Computed values

DFT-PBEsol predicts that Al4PAs2Sb (I-42m) (+3% uniaxial strain along [100]) has a volume of 23.9 Å³/atom.
r2SCAN+D3(BJ)-ATM predicts that GeSiTa2Zr2 (Cmcm, orthorhombic) has a calculated band gap of 0.00 eV.
SCAN gives ScAgCuIn (F-43m) a density of states within about 0.2 eV of the Fermi level of 0.351 states/eV per atom and a mean Fermi velocity of 6.600 10⁵ m/s.
r2SCAN+D3(BJ) gives NaAg2InCl6 (sodium silver indium chloride) (R3, rhombohedral) (remark: doubtful) a hole mass (harmonic mean over directions) of 2.721 m_e.